amorphous InGaO_x (In/Ga = 1/2), O atom (of those within 4 Å) whose 1s level changes most at an O vacancy (charge 0)
functional: r2SCAN with half a core hole
remark: such values missed their lab check; a learned potential made the glass; some sites may ionize in a larger cell; some sites include a lasting rearrangement of the glass
shift in the centre of gravity of the O K-edge absorption with respect to the same atom in the absence of the defect, mean across the 3 sites with 2 In and 2 Ga bonded neighbours: -0.35 eV
shift in the centre of gravity of the O K-edge absorption with respect to the same atom in the absence of the defect, mean across the 14 sites with 1 In and 2 Ga bonded neighbours: -0.12 eV